First-principles data

At the PET-MAD-S 1.6 (machine-learned potential) level, the La-Ir-Pd compound La2IrPd (Amm2) (remark: without LO-TO splitting) shows a highest optical phonon frequency at Γ of 129 cm⁻¹.
According to PET-MAD-S 1.6 (machine-learned potential), Sc4Rh2AuCu (R-3m) (remark: without LO-TO splitting) has a highest optical phonon frequency at Γ of 254 cm⁻¹.
According to PET-OMat-S (machine-learned potential), the titanium niobium nitride Ti4NbN4 (I4/m) (remark: without LO-TO splitting) has a highest optical phonon frequency at Γ of 607 cm⁻¹.
According to SevenNet-l3i5 (machine-learned potential), the scandium indium gallium nitride Sc4InGaN2 (P-6m2) (remark: without LO-TO splitting) has a highest optical phonon frequency at Γ of 423 cm⁻¹.